compound & space group & theory & mean imaginary part of the interband dielectric function from 800 to 2500 nm \\
\hline
tetragonal Co2TbB2 & I4/mmm & r2SCAN & 23 \\